{"formula": "Sr2PdAlO6", "sg": "I4/m", "xc": "r2SCAN meta-GGA", "imaginary part of the dielectric constant due to interband transitions at 3 eV": 6.6, "imaginary part of the dielectric constant due to interband transitions at 5 eV": 4.7}
{"formula": "Hf4SiC2", "sg": "Cmcm", "xc": "r2SCAN meta-GGA", "imaginary part of the dielectric constant due to interband transitions at 3 eV": 13, "imaginary part of the dielectric constant due to interband transitions at 5 eV": 9.4}
{"formula": "TbPdAs", "sg": "Pnma", "xc": "r2SCAN meta-GGA", "imaginary part of the dielectric constant due to interband transitions at 3 eV": 14, "imaginary part of the dielectric constant due to interband transitions at 5 eV": 9.0}
{"formula": "Sc5Zr4N10", "sg": "C2/m", "xc": "r2SCAN meta-GGA", "imaginary part of the dielectric constant due to interband transitions at 0.5 eV": 14, "imaginary part of the dielectric constant due to interband transitions at 0.75 eV": 4.4, "imaginary part of the dielectric constant due to interband transitions at 1 eV": 2.2, "imaginary part of the dielectric constant due to interband transitions at 1.25 eV": 1.5, "imaginary part of the dielectric constant due to interband transitions at 1.5 eV": 1.3, "imaginary part of the dielectric constant due to interband transitions at 2 eV": 1.6}
{"formula": "Ti2TaZn3", "sg": "P4/mmm", "xc": "r2SCAN meta-GGA", "imaginary part of the dielectric constant due to interband transitions at 0.5 eV": 37, "imaginary part of the dielectric constant due to interband transitions at 0.75 eV": 25, "imaginary part of the dielectric constant due to interband transitions at 1 eV": 23, "imaginary part of the dielectric constant due to interband transitions at 1.25 eV": 24, "imaginary part of the dielectric constant due to interband transitions at 1.5 eV": 23, "imaginary part of the dielectric constant due to interband transitions at 2 eV": 18}
{"formula": "HoZn2", "sg": "Imma", "xc": "r2SCAN meta-GGA", "imaginary part of the dielectric constant due to interband transitions at 3 eV": 8.1, "imaginary part of the dielectric constant due to interband transitions at 5 eV": 8.7}
{"formula": "Mg2TiAl5", "sg": "I4/mmm", "xc": "r2SCAN meta-GGA", "imaginary part of the dielectric constant due to interband transitions at 0.5 eV": 57, "imaginary part of the dielectric constant due to interband transitions at 0.75 eV": 44, "imaginary part of the dielectric constant due to interband transitions at 1 eV": 41, "imaginary part of the dielectric constant due to interband transitions at 1.25 eV": 47, "imaginary part of the dielectric constant due to interband transitions at 1.5 eV": 47, "imaginary part of the dielectric constant due to interband transitions at 2 eV": 33}
{"formula": "Mg3PtAl3Ge2", "sg": "P-62m", "xc": "r2SCAN meta-GGA", "imaginary part of the dielectric constant due to interband transitions at 3 eV": 27, "imaginary part of the dielectric constant due to interband transitions at 5 eV": 7.7}